α-alumina, N incorporated on the O sublattice adjacent to interstitial Cu (N_O–Cuᵢ), charge -1, spin 1/2, about C1 symmetry, nucleus: Al with 5 O at 1.79 to 2.08 Å and 1 Cu at 2.12 Å, with the most spin
functional: PBEsol on HSE06 geometries
remark: this charge is never the stable one; the isotropic part lacks core polarization
²⁷Al Fermi contact coupling A_iso: 833 MHz
²⁷Al dipolar hyperfine coupling b (A_∥ = a_iso + 2b): 20.8 MHz

beta-Si3N4 in P63/m, vacancy of Si next to interstitial H, net spin 1 μB at charge -2 and 0 μB at charge -3
functional: HISS + one-dimensional multiphonon theory with HSE06 coupling
remark: one charge is never the lowest (negative U); from an extrapolated curve; other routes probably dominate; such values missed their lab check badly, and real capture can be far faster
σ_p(T = 300 K) for direct multiphonon capture of a hole at a defect of charge -3: 3.5e-21 cm²

the aqueous cleavage of the Si-C bond of SiF3-CH2Cl (a cluster model of a low-k film, as made or after a plasma) by water, 3 further explicit waters, in pure water, associative path
functional: ωB97M-V/SMD//B3LYP-D4
remark: this method missed its lab check; the change with temperature is unreliable
effective activation Gibbs energy at 80 °C (maximum rise above the lowest preceding minimum, reactants included): 143.9 kJ mol⁻¹
log10(k_Eyring/s⁻¹) per bond at 80 °C in pure water: -8.4
effective activation Gibbs energy at 160 °C (maximum rise above the lowest preceding minimum, reactants included): 157.1 kJ mol⁻¹
log10(k_Eyring/s⁻¹) per bond at 160 °C in pure water: -6.0

CH₃CH₂CH₂N(CH₃)CH₃* → CH₃CHCH₂N(CH₃)CH₃* + H* step on a θ-CuAl₂(101) slab with mixed Al/Cu termination
functional: rev-vdW-DF2
remark: not checked against measurements
energy of reaction with all species adsorbed separately: 0.45 eV